Calculations on La on Zr's site in monoclinic ZrO2 (P21/c) (charge +2, spin 3/2, about C1 symmetry) with r2SCAN on HSE06 geometries (remark: a lower, rearranged state exists) yield a sum of La atomic spin populations of 0.04 electrons, a sum of O atomic spin populations of 3.08 electrons and a sum of Zr atomic spin populations of -0.12 electrons.

Calculations on a vacancy of O in hexagonal La2O3 (P-3m1) (charge +1, spin 1/2, on the O site with 6 La at a mean 2.73 Å, about D3d symmetry) with DD-PBE0 on HSE06 geometries yield a sum of La atomic spin populations of 0.74 electrons and a sum of O atomic spin populations of 0.26 electrons.